{"compound": "Ag4Pd2Pt3", "space_group": "Fmm2, #42", "method": "LAK", "remark": "doubtful: it includes the strain energy of another functional's geometry", "enthalpy of mixing ΔH_mix from the I4/mmm end members Pd5Ag4 and Pt5Ag4 [meV atom⁻¹]": 2.272}